Crystal; System; Method; Remark; Energy of a hydroxyl group with two neighbouring trapped electrons, referenced to the hydride (net charge -1) [eV]
interstitial H in amorphous Sn-Zn oxide (Sn:Zn = 2:1); mean over sites; HISS; "a learned potential made the glass; not checked against measurements; some of its traps are shallow in r2SCAN, and may ionise in a larger cell"; -0.86
interstitial H in amorphous In2O3 (in cells of 150 atoms); mean over sites; r2SCAN meta-GGA; "a learned potential made the glass; not checked against measurements; some of its traps are shallow in r2SCAN, and may ionise in a larger cell"; -0.18